When a neutral Si-on-Nb antisite in NbNiSi2 (P4/nmm) (32-atom cell) is calculated with OFR2 (remark: doubtful), the total spin moment ms of the cell is 2.589 μB.
We ran MS1 on Na3Sr3La3O2F16 (P1) (middle pair) and found that its total spin moment ms of the cell is 2 μB and its largest on-site spin moment is 0.732 μB.
We ran r2SCAN+D3(BJ) on a neutral Sc vacancy (6-fold site) in CaMgSc4O8 (R3m) (28-atom cell) and found that its total spin moment ms of the cell is 3 μB and its largest on-site spin moment is 0.750 μB.
We ran DFT-r2SCAN on the point defect As_Te (site 1 of 2) in Ag₂Ga₂STe₃ (C2) (1 in 12) and found that its total spin moment ms of the cell is 1 μB and its largest on-site spin moment is 0.271 μB.
We ran DFT-PBEsol on Cd₂₅Fe₂S₂₇ (R3m) (far pair) (remark: doubtful: the moment doesn't fit the electron count, so bands are partly filled on this k-mesh) and found that its total spin moment ms of the cell is 8.75 μB and its largest on-site spin moment is 3.505 μB.
We ran PBEsol+D3 on the neutral point defect Va_Al (next to 4 As) in GaAl₃PAs₃ (P3m1) (32-atom cell) and found that its total spin moment ms of the cell is 1.096 μB and its largest on-site spin moment is 0.159 μB.
We ran DFT-r2SCAN on the point defect Cd_Y in BaYF₅ (C2/c) (1 in 4) and found that its total spin moment ms of the cell is 1 μB and its largest on-site spin moment is 0.459 μB.
We ran DFT (LDA) on Mg substituting for Ge in rutile GeO2 (P42/mnm) (1 in 8) (remark: doubtful: the moment doesn't fit the electron count, so bands are partly filled on this k-mesh) and found that its total spin moment ms of the cell is 0.813 μB and its largest on-site spin moment is 0.062 μB.
When the point defect Co_Ru in RuRh₂Pd (P4/mmm) (1 in 8) is calculated with DFT-PBEsol (remark: doubtful), the total spin moment ms of the cell is 1.114 μB.
We ran r2SCAN+rVV10 on a neutral Cs interstitial in Cs3MnI5 (I4/mcm) (36-atom cell) and found that its total spin moment ms of the cell is 19 μB and its largest on-site spin moment is 4.435 μB.
When the neutral point defect Va_Al (4-fold site) in Ga₅Al₂N₅P₂ (P1) (28-atom cell) is calculated with MS-PBEl (remark: doubtful), the total spin moment ms of the cell is 0.500 μB and the largest on-site spin moment is 0.174 μB.
When the neutral point defect Va_Ga (site 2 of 5) in InGa₅P₆ (Pm) (24-atom cell) is calculated with DFT-r2SCAN (remark: doubtful: the moment doesn't fit the electron count, so bands are partly filled on this k-mesh), the total spin moment ms of the cell is 1.469 μB and the largest on-site spin moment is 0.282 μB.
We ran DFT-r2SCAN on the point defect C_O (site 3 of 3) in SrTa₄O₁₁ (P6₃22) (1 in 22) and found that its total spin moment ms of the cell is 2 μB and its largest on-site spin moment is 1.123 μB.
We ran r2SCAN+rVV10 on the neutral point defect Va_S (site 1 of 8) in Ti₂SnPtS₈ (P3m1) (36-atom cell) and found that its total spin moment ms of the cell is 1.975 μB and its largest on-site spin moment is 0.545 μB.
We ran DD-r2SCANH on Hg substituting for Sb in alpha-Cs3Sb2Cl9 (P-3m1) (1 in 4) (remark: doubtful: the k-mesh, or the interpolation on it, may be too coarse) and found that its total spin moment ms of the cell is 1 μB and its largest on-site spin moment is 0.181 μB.
We ran DFT-r2SCAN on the point defect Ge_P in epsilon-oxovanadium(V) phosphate (Cc) (1 in 4) and found that its total spin moment ms of the cell is 1 μB and its largest on-site spin moment is 0.288 μB.
When Rb substituting for K (6-fold site) in K3ReH6 (Fm-3m) (1 in 12) is calculated with MS-PBEl, the total spin moment ms of the cell is 8 μB and the largest on-site spin moment is 1.823 μB.
We ran DFT-r2SCAN on Zn substituting for Ni in BaNiO3 (P63mc) (1 in 6) and found that its total spin moment ms of the cell is 1.999 μB and its largest on-site spin moment is 0.237 μB.
We ran DFT-PBEsol on the neutral point defect Ga_P (site 1 of 3) in In₃Ga₂P₅ (Imm2) (30-atom cell) (remark: doubtful) and found that its total spin moment ms of the cell is 0.333 μB and its largest on-site spin moment is 0.041 μB.
When the neutral point defect Va_Mo in Rb₂MoBr₅I (I4mm) (36-atom cell) is calculated with HISS, the total spin moment ms of the cell is 6 μB and the largest on-site spin moment is 1.684 μB.
When the point defect Te_Br (site 2 of 2) in KTl₂Br₃ (C2/m) (1 in 15) is calculated with DFT-r2SCAN, the total spin moment ms of the cell is 1 μB and the largest on-site spin moment is 0.426 μB.
We ran DFT-HSE06 on the point defect Al_Zn in Ba₂ZnNAs (P2₁/m) (1 in 8) (remark: doubtful) and found that its total spin moment ms of the cell is 1 μB.
When the point defect Au_Hf in tetragonal strontium hafnium oxide (I4/mcm) (1 in 8) is calculated with DFT (LDA) (remark: doubtful), the total spin moment ms of the cell is 0.113 μB and the largest on-site spin moment is 0.046 μB.
When the point defect Mg_Fe in ferric fluoride (I4₁/amd) (1 in 8) is calculated with DFT-r2SCAN (remark: doubtful: the moment doesn't fit the electron count, so bands are partly filled on this k-mesh), the total spin moment ms of the cell is 4.766 μB and the largest on-site spin moment is 4.156 μB.